Calculations on NaYMnBr₆ [P3̄1c] with r²SCAN+U+rVV10 yield a first-neighbor distance r(Mn–Br) of 2.70 angstrom, a first-neighbor distance r(Y–Br) of 2.79 angstrom and a first-neighbor distance r(Na–Br) of 2.95 angstrom.